crystal & space group & system & theory & remark & substitution energy [eV] \\
\hline
ordered Sn$_{0.4}$Si$_{0.6}$C & P3m1 & P incorporated on the C sublattice (P$_\text{C}$) (site 5 of 5), 1 in every 15 substituted & GGA-PBEsol & doubtful: it includes the strain energy of another functional's geometry & 0.7 \\
BeZrB (beryllium zirconium boride) & P$\bar{6}$m2 & Ti incorporated on the Zr sublattice (Ti$_\text{Zr}$), 1 in every 8 substituted & PET-OMAD-S (machine-learned potential) & - & 0.4 \\
β-MoSi$_2$ & - & Zr incorporated on the Mo sublattice (Zr$_\text{Mo}$), 1 in every 9 substituted & GGA-PBEsol & - & 0.2 \\
TiMg$_2$GeO$_6$ & R3 & Bi incorporated on the Mg sublattice (Bi$_\text{Mg}$) (site 1 of 2), 1 in every 8 substituted & PET-OMat-S (machine-learned potential) & - & 5.0 \\
rock-salt TiN & Fm$\bar{3}$m & Se incorporated on the N sublattice (Se$_\text{N}$), 1 in every 16 substituted & GGA-PBE & doubtful: it includes the strain energy of another functional's geometry & 4.8 \\
MoAl5 & R-3c & Nb substituting for Mo, 1 in 8 & GGA-PBE & - & -0.2 \\
ordered Cd$_{0.5}$Hg$_{0.5}$Se$_{0.5}$Te$_{0.5}$ & R3m & Al incorporated on the Cd sublattice (Al$_\text{Cd}$), 1 in every 7 substituted & DFT-LDA & - & 0.2 \\
GeSi7 & Pm & Sn substituting for Ge, 1 in 4 & GGA-PBE & doubtful: it includes the strain energy of another functional's geometry & 0.5 \\